Simulation summary

Formula; Method; Remark; Highest occupied level relative to the bulk valence band maximum [eV]; Lowest unoccupied state relative to the bulk CB minimum [eV]
Σ15 (5-12)[11-2] symmetric tilt grain boundary in diamond-cubic Si; r2SCAN meta-GGA; "from thin grains and few k-points, so it can be tenths of an eV off; may depend on the cell's size"; -0.09; 0.17
Σ99 (771)[1-10] symmetric tilt grain boundary in diamond-cubic C; r2SCAN meta-GGA; "from thin grains and few k-points, so it can be tenths of an eV off; a lower structure may exist"; 0.00; -0.76
(302)/[010] symmetric tilt GB of rutile TiO2; GGA-PBEsol; "from thin grains and few k-points, so it can be tenths of an eV off; the two grains' band edges are offset, which narrows the gap; may depend on the cell's size; a lower structure may exist; the boundary is a wide layer"; -0.14; 0.10
the (221) twin boundary in monoclinic HfO2; GGA-PBEsol; "from thin grains and few k-points, so it can be tenths of an eV off; the two grains' band edges are offset, which narrows the gap"; -0.03; 0.02
(-301) twin grain boundary of β-Ga2O3; GGA-PBEsol; from thin grains and few k-points, so it can be tenths of an eV off; 0.16; -0.27